DFT results

[r²SCAN+rVV10 on rescaled r²SCAN geometries] NbC (niobium(IV) carbide) (space group Fm-3m), oxygen interstitial defect, most stable site, O taken from O2 gas (remark: not checked against measurements; the defect's cell may have distorted, which slightly raises its energy): solution energy (without zero-point energy) = 1.28 eV, solution energy (with zero-point energy from r2SCAN) = 1.29 eV